First-principles data

compound & space group & system & method & remark & result \\
\hline
Sn2RbCsO3 & R-3m & under biaxial strain of -1.6% in the (10-10) plane & PET-OMAD-S (machine-learned potential) & - & energy relative to the unstrained cell 2.295 meV/atom; mean in-plane stress, positive in tension -0.957 GPa \\
Pb5SnPt6 & R32 & under biaxial strain of -2.25% in the (0001) plane & GGA-PBEsol & - & volume 21 Å³/atom \\
lanthanum hafnate (La2Hf2O7) & C2/m & - & PBEsol+U & - & volume 18 Å³/atom \\
TaB3 & C2/m & on the lattice of VB3 & GGA-PBEsol & - & electron-phonon coupling constant λ 0.149; electrons' mean free path at 300 K 41.56 nm \\
ordered SnS1.5Te0.5 & P3m1 & - & r2SCAN+rVV10 & - & density of states within about 0.2 eV of the Fermi level 0.199 states/eV per atom \\
Ga2MgSiN4 & I-42m & ε_biax = +3% in the (001) plane, all other strains zero & GGA-PBEsol & - & energy relative to the unstrained cell 23.64 meV/atom; mean in-plane stress, positive in tension 10.98 GPa \\
Ca2GaSbO6 & I4/m & - & mBEEF & doubtful & hole mass (harmonic mean over directions) 1.681 m_e \\
TaPd5 & Cmmm & +1.6% biaxial strain in the (010) plane & MACE-MPA-0 (machine-learned potential) & - & energy relative to the unstrained cell 5.626 meV/atom; mean in-plane stress, positive in tension 3.468 GPa \\